Simulation summary

We ran HSE06 hybrid DFT on Al on Hf's site next to interstitial Li in monoclinic HfO2 [P21/c] (remark: shallow levels aren't counted) and found that its upper limit of the stable charge-state range is 1 e.